Calculated properties

Formula, System, Method, Remark, Result
the reaction SiHCl* → SiCl* + H* on Ru(0001), -, harmonic transition-state theory on rev-vdW-DF2, this method missed its lab check on barriers, "log₁₀(k_−1/s⁻¹), reverse step, per site with θ = 1 for each reacting adsorbate, T = 300 °C 10.1"
the reaction SiCl* → Cl* + Si* on Si-terminated tetragonal MoSi2(112), -, harmonic transition-state theory on r2SCAN+rVV10//rev-vdW-DF2, the same calculation in rev-vdW-DF2 missed its lab check on barriers; the saddle has no imaginary mode on a rigid slab; the saddle is mainly another motion than the bond's breaking, "log₁₀(k_−1/s⁻¹), reverse step, per site with θ = 1 for each reacting adsorbate, T = 300 °C 3.0"
Si2H6(ads) → SiH3SiH2(ads) + H(ads) on NiSi(111) with mixed Ni/Si termination, -, harmonic transition-state theory on r2SCAN+rVV10//rev-vdW-DF2, the same calculation in rev-vdW-DF2 missed its lab check on barriers; no saddle was found on the path, "log₁₀(k_−1/s⁻¹), reverse step, per site with θ = 1 for each reacting adsorbate, T = 300 °C 0.6; log10 of the reactive sticking coefficient at 300 °C 0.0"
SiHI(ads) → SiI(ads) + H(ads) on CoSi(100) with mixed Co/Si termination, -, harmonic transition-state theory on rev-vdW-DF2, this method missed its lab check on barriers, "log₁₀(k_−1/s⁻¹), reverse step, per site with θ = 1 for each reacting adsorbate, T = 300 °C 12.7"
the reaction Al(CH3)3Cl* + ScCl2* → Al(CH3)2Cl* + Sc(CH3)Cl2* on Al/Sc-terminated Al3Sc(111), -, harmonic transition-state theory on optB88-vdW//rev-vdW-DF2, "the same calculation in rev-vdW-DF2 missed its lab check on barriers; the saddle is only one stage's, and another may be higher; DFT didn't follow the whole path", "log₁₀(k_−1/s⁻¹), reverse step, per site with θ = 1 for each reacting adsorbate, T = 300 °C 6.2"
"reaction SiHI3(a) → SiHI2(a) + I(a) on IrSi(011), Si termination, b < a < c axis convention", -, harmonic transition-state theory on optB88-vdW//rev-vdW-DF2, the same calculation in rev-vdW-DF2 missed its lab check on barriers; it probably has a faster way to split; a reactant or product has no intact minimum, "log₁₀(k_−1/s⁻¹), reverse step, per site with θ = 1 for each reacting adsorbate, T = 300 °C -4.4"
the reaction Al(CH3CH(CH2)CH3)2* + RhCl(PF3)2* → Al(CH3CH(CH2)CH3)2Cl* + Rh(PF3)2* on Al/Rh-terminated RhAl(110), -, harmonic transition-state theory on optB88-vdW//rev-vdW-DF2, "the same calculation in rev-vdW-DF2 missed its lab check on barriers; an adsorbate has partly split; no saddle, as the path falls straight to the products", "log₁₀(k_−1/s⁻¹), reverse step, per site with θ = 1 for each reacting adsorbate, T = 300 °C 5.1"
the reaction CNH2* → CNH* + H* on Mo/N-terminated β-Mo2N(001), -, harmonic transition-state theory on r2SCAN+rVV10//rev-vdW-DF2, the same calculation in rev-vdW-DF2 missed its lab check on barriers; the program warned about an electronic state, "log₁₀(k_−1/s⁻¹), reverse step, per site with θ = 1 for each reacting adsorbate, T = 300 °C 1.0"
reaction IrCp(CO)2* + H* → Ir(CO)2* + CpH* on Ir(211), -, harmonic transition-state theory on r2SCAN+rVV10//rev-vdW-DF2, "the same calculation in rev-vdW-DF2 missed its lab check on barriers; the saddle is only one stage's, and another may be higher; DFT didn't follow the whole path", "log₁₀(k_−1/s⁻¹), reverse step, per site with θ = 1 for each reacting adsorbate, T = 300 °C -0.9"
bond scission of adsorbed W(CH2)(CH3) that gives W(CH3)* and CH2* on Si-terminated WSi2(112) with the tetragonal crystal structure, -, harmonic transition-state theory on optB88-vdW//rev-vdW-DF2, the same calculation in rev-vdW-DF2 missed its lab check on barriers; the surface itself rearranges, "log₁₀(k_−1/s⁻¹), reverse step, per site with θ = 1 for each reacting adsorbate, T = 300 °C 4.2"
dissociation of adsorbed H2 into 2 adsorbed H atoms on Rh(111) at an O precoverage of 11.9 nm⁻², 1.01 nm² cell, harmonic transition-state theory on RPBE//rev-vdW-DF2, -, "log₁₀(k_−1/s⁻¹), reverse step, per site with θ = 1 for each reacting adsorbate, T = 300 °C 10.2; log10(sr) at 300 °C, with sr the reactive sticking coefficient without blocking by the layer -4.5"
reaction CO* → C* + O* on Al-terminated θ-CuAl2(001) precovered with 10.9 O per nm², 1.46 nm² cell, harmonic transition-state theory on RPBE//rev-vdW-DF2, "the surface itself rearranges; the layer rearranges into a higher form than its reference, and a lower one may exist; the layer has a lower arrangement that the search missed; the saddle has no imaginary mode on a rigid slab; may include a further rebuilding of the surface; the saddle is mainly another motion than the bond's breaking", "log₁₀(k_−1/s⁻¹), reverse step, per site with θ = 1 for each reacting adsorbate, T = 300 °C -14.3"
reaction Ni(acac)* → Ni* + acac* on Al/Ni-terminated NiAl(110) precovered with 6.4 O per nm², "0.94 nm² cell, acac: acetylacetonate", harmonic transition-state theory on r2SCAN+rVV10//rev-vdW-DF2, the same calculation in rev-vdW-DF2 missed its lab check on clean surfaces' barriers; the saddle has no imaginary mode on a rigid slab; the search may have missed a lower arrangement of the layer, "log₁₀(k_−1/s⁻¹), reverse step, per site with θ = 1 for each reacting adsorbate, T = 300 °C 9.3"
reaction Ti(N(CH3)2)Cl* → TiCl* + N(CH3)2* on Al-terminated Al3Ti(110), -, harmonic transition-state theory on r2SCAN+rVV10//rev-vdW-DF2, the same calculation in rev-vdW-DF2 missed its lab check on barriers; the program warned about an electronic state, "log₁₀(k_−1/s⁻¹), reverse step, per site with θ = 1 for each reacting adsorbate, T = 300 °C 7.8"
"SiCl2I* → SiCl2* + I* on C49 TiSi2(021) (Si-terminated, a < c < b setting)", -, harmonic transition-state theory on optB88-vdW//rev-vdW-DF2, the same calculation in rev-vdW-DF2 missed its lab check on barriers, "log₁₀(k_−1/s⁻¹), reverse step, per site with θ = 1 for each reacting adsorbate, T = 300 °C 3.7"
reaction I2* → 2 I* on Ni-terminated δ-Ni2Si(100) (axes b < a < c), -, harmonic transition-state theory on RPBE//rev-vdW-DF2, the saddle is mainly another motion than the bond's breaking; a reactant or product has no intact minimum, "log₁₀(k_−1/s⁻¹), reverse step, per site with θ = 1 for each reacting adsorbate, T = 300 °C -6.5"
the reaction TiI4* → TiI3* + I* on Al-terminated γ-TiAl(110), -, harmonic transition-state theory on optB88-vdW//rev-vdW-DF2, the same calculation in rev-vdW-DF2 missed its lab check on barriers; DFT didn't follow the whole path, "log₁₀(k_−1/s⁻¹), reverse step, per site with θ = 1 for each reacting adsorbate, T = 300 °C -1.0; log10 of the reactive sticking coefficient at 300 °C 0.0"
elementary step *MoO2Br2 + *AlH3 → *AlH3Br + *MoO2Br on the Mo(110) surface, -, harmonic transition-state theory on r2SCAN+rVV10//rev-vdW-DF2, "the same calculation in rev-vdW-DF2 missed its lab check on barriers; a bond is so stretched that an adsorbate may be little more than its pieces; the path may rise further; only an estimate, as no saddle converged", "log₁₀(k_−1/s⁻¹), reverse step, per site with θ = 1 for each reacting adsorbate, T = 300 °C 4.8"
Ta(CH3)2Cl(a) → Ta(CH3)2(a) + Cl(a) on the Si-terminated (10-12) face of TaSi2, -, harmonic transition-state theory on RPBE//rev-vdW-DF2, -, "log₁₀(k_−1/s⁻¹), reverse step, per site with θ = 1 for each reacting adsorbate, T = 300 °C 9.2"
the reaction SiCl4* → SiCl3* + Cl* on Ru/Si-terminated CsCl-type RuSi(110), -, harmonic transition-state theory on RPBE//rev-vdW-DF2, DFT didn't follow the whole path, "log₁₀(k_−1/s⁻¹), reverse step, per site with θ = 1 for each reacting adsorbate, T = 300 °C -2.7; log10 of the reactive sticking coefficient at 300 °C -16.9"
scission of surface-bound Al(C2H5)3 into surface-bound Al(C2H5)2 and C2H5 on the Al/Ir termination of IrAl(110), -, harmonic transition-state theory on optB88-vdW//rev-vdW-DF2, "the same calculation in rev-vdW-DF2 missed its lab check on barriers; it probably has a faster way to split; no saddle, as the path falls straight to the products", "log₁₀(k_−1/s⁻¹), reverse step, per site with θ = 1 for each reacting adsorbate, T = 300 °C 9.7; log10 of the reactive sticking coefficient at 300 °C 0.0"
"reaction SiF2I2(a) → SiFI2(a) + F(a) on PtSi(011), Si termination, b < a < c axis convention", -, harmonic transition-state theory on RPBE//rev-vdW-DF2, "a lower path, on which other bonds change too, may exist; further bonds break past the saddle", "log₁₀(k_−1/s⁻¹), reverse step, per site with θ = 1 for each reacting adsorbate, T = 300 °C -5.9; log10 of the reactive sticking coefficient at 300 °C -13.9"
the reaction CHNH2* → CHNH* + H* on Hf/N-terminated HfN(100), -, harmonic transition-state theory on r2SCAN+rVV10//rev-vdW-DF2, the same calculation in rev-vdW-DF2 missed its lab check on barriers; the program warned about an electronic state, "log₁₀(k_−1/s⁻¹), reverse step, per site with θ = 1 for each reacting adsorbate, T = 300 °C -2.1"
the reaction AlH(CH3)2* + TaCl5* → AlH(CH3)2Cl* + TaCl4* on Al-terminated Al3Ta(110), -, harmonic transition-state theory on rev-vdW-DF2, this method missed its lab check on barriers; the program warned about an electronic state, "log₁₀(k_−1/s⁻¹), reverse step, per site with θ = 1 for each reacting adsorbate, T = 300 °C -0.2"